| Formula | Case | Theory | Remark | Quadrupole coupling C_Q of ⁷¹Ga [MHz] |
|---|---|---|---|---|
| a-InGaZnO4 obtained at a quenching rate of 3 K ps⁻¹ | Ga atom (bonded to 5 O; 2.63 Å from the defect) at interstitial H (charge -1; as a hydroxyl; nearest metals Ga at 2.4 Å, Ga at 2.5 Å, Zn at 2.5 Å, Ga at 2.6 Å and In at 2.7 Å) | LAK on r2SCAN geometries | such values missed their lab check; a learned potential made the glass; metals trap two of the electrons, and in HSE06 such forms are almost never as stable as charge +1; includes a lasting rearrangement of the glass | -8.5 |